We ran r²SCAN+rVV10 with HSE06 band edges on Pd(111) on SrF2(110) (fluorite structure) and found that its barrier height ΦBn is 4.85 eV.

When InBO3(10-11) covered by Pd(111) is calculated with r²SCAN+rVV10 (remark: this method failed a lab check: work of separation), the work of separation (WoS) is 1.17 J/m2.

We ran r²SCAN+rVV10 on Fm-3m Pt(111) on Cmcm NiB(111) and found that its work of separation (WoS) is 4.20 J/m2, its minimum distance across the interface d_min is 2.02 Å and its contact potential is 0.474 eV.

We ran r²SCAN+rVV10 on Rb2O(111) covered by PtIn2(111) and found that its minimum distance across the interface d_min is 2.33 Å and its interface dipole potential step ΔV is 4.24 eV.

When Mg2NF(001) covered by cubic TaN(100) is calculated with r²SCAN+rVV10 (remark: this method failed a lab check: work of separation), the work of separation (WoS) is 1.05 J/m2.

When SrMg2As2(10-11) on an InP(110) substrate is calculated with r²SCAN+rVV10 with HSE06 band edges, the valence band lineup (SrMg2As2 measured from InP) is 0.285 eV and the conduction band lineup (SrMg2As2 measured from InP) is 0.762 eV.

When Im-3m Ta(110) on P213 CoSi(100), fit 2 is calculated with r²SCAN+rVV10, the work of separation (WoS) is 4.51 J/m2, the minimum distance across the interface d_min is 2.39 Å and the contact potential is 0.324 eV.

We ran r²SCAN+rVV10 with HSE06 band edges on Nb2O5(100) on a MoSe2(0001) substrate and found that its valence band lineup (Nb2O5 measured from MoSe2) is -2.91 eV and its conduction band lineup (Nb2O5 measured from MoSe2) is -0.200 eV.